{"formula": "CH3CHCH* → CH3CCH* + H* on Ru(10-15)", "xc": "rev-vdW-DF2", "remark": "this method missed its lab check", "activation barrier from the adsorbed reactant [eV]": 0.14}
{"formula": "SiHN(CH3)2* → SiN(CH3)2* + H* on Mo(111)", "xc": "r²SCAN+rVV10//rev-vdW-DF2", "remark": "the same calculation in rev-vdW-DF2 missed its lab check", "activation barrier from the adsorbed reactant [eV]": 0.16}